DFT results

Crystal  Space group  Functional  Result
K2NiBr2Cl2  I4/mmm, no. 139  r2SCAN linear response  linear-response magnon bandwidth W 153 meV; Weiss temperature from linear-response exchange parameters -509 K; spin-wave velocity (linear response) 78.3 km s⁻¹
IrCdIn2  Cmcm  r²SCAN  formation energy -0.17 eV atom⁻¹